the (100) Y2ZrAs3 surface (#139) (film 8.0 angstroms in thickness) was studied in mBEEF, where its electron work function equals 3.7 eV.

Within HISS, the (100) Sr2Pd surface (#140) (film 11.1 angstroms in thickness) is found to have an electron work function of 2.4 eV.